DFT results

According to PBE0-D3(BJ) on r2SCAN+rVV10 geometries, the reaction Si-O + HCl → Si-Cl + H-O of one molecule with one Si-O bond in organosilicate glass (SiCOH) with CH2 as a quarter of its bridges (modelled as Si32C16O48H32) (at one 1.62 Å bond picked as typical, with the attacked Si bonded to 3 O and 1 C, and the leaving O to 2 Si at an angle of 142° to the bond) (remark: the glass is a bond-switching model; the highest of 2 saddles; the attacked bond doesn't fully break; a higher saddle may lie on the way) has a calculated E$_{g}$ (Γ point, TS) of 6.61 eV. According to PBE0-D3(BJ) on r2SCAN+rVV10 geometries, the reaction Zn-O + H2O → Zn-OH + H-O of one molecule with one Zn-O bond in InGaZnO$_{4}$ with an amorphous structure (one site chosen for a low-lying TS, bond length 1.97 Å, attacked Zn neighbors: 4 O, leaving O neighbors: 2 Zn + 2 In, angles to the bond: 84°, 113°, 166°) (remark: a learned potential made the glass) has a calculated band gap E$_{g}$ at Γ of the pristine host (no molecule present) of 3.34 eV and a calculated supercell band gap at Γ with the unreacted molecule nearby of 3.28 eV. At the PBE0-D3(BJ) on r2SCAN+rVV10 geometries level, the reaction Si-C + HF → Si-F + H-C of one molecule with one Si-C bond in Si$_{28}$B$_{24}$N$_{54}$C$_{8}$H$_{10}$ model of amorphous SiBCN with 8 at.% hydrogen (site selected as typical, Si–C distance 1.9 Å, first shell of 3 N and 1 C for the attacked Si, 2 B and 2 Si for the leaving C, Si–C–neighbor angles 99°, 107°, 119°) (remark: the glass is a bond-switching model; this glass's gap and easiest reactions may be those of defects) shows a calculated band gap E$_{g}$ at Γ of the pristine host (no molecule present) of 4.09 eV. According to PBE0-D3(BJ) on r2SCAN+rVV10 geometries, the reaction Al-O + CH3OH → Al-OCH3 + H-O of one molecule with one Al-O bond in amorphous Al2O3 (at one 1.77 Å bond picked as typical, with the attacked Al bonded to 5 O, and the leaving O to 3 Al at angles of 127° and 130° to the bond) (remark: a learned potential made the glass) has a calculated band gap E$_{g}$ at Γ of the pristine host (no molecule present) of 6.29 eV.